Calculations on the reaction CH3O3S* + H2 → MeSO3H + H* at a full inhibitor layer of methanesulfonic acid (bound by MeSO3H + OH* → CH3SO3* + H2O; 0.7 per nm²) on model SiOCH: methylated a-SiO2, 2.8 Si-CH3 nm⁻², 1.4 OH nm⁻² (1.45 nm² periodic slab, gas held at 10 Pa) with transition-state theory on HSE06-D3(BJ)//r2SCAN+rVV10 (remark: r2SCAN+rVV10 missed its lab check on layers' densities and losses; one patch of a glass that a learned potential made; the slab may have a lower form) yield a log10 of the site-normalized net reaction rate in s⁻¹ at 150 °C, with competing channels neglected of -18.5, a log10 of the site-normalized net reaction rate in s⁻¹ at 250 °C, with competing channels neglected of -14.6, a log10 of the site-normalized net reaction rate in s⁻¹ at 350 °C, with competing channels neglected of -12.0 and a log10 of the site-normalized net reaction rate in s⁻¹ at 450 °C, with competing channels neglected of -10.0.